Calculated properties

With r2SCAN+rVV10, we obtain for B4SeS3 [R-3m] a largest principal effective mass of holes of 1.61 m₀, a vertical energy spacing from the valence band edge to the next band below of 1.50 eV, a minimum interband spacing to the next-higher band over near-edge electron states of 0.11 eV, a minimum energy spacing between the highest and second-highest valence bands near the band edge of 1.40 eV and an electron DOS effective mass m*_DOS (limited) of 2.20 m₀.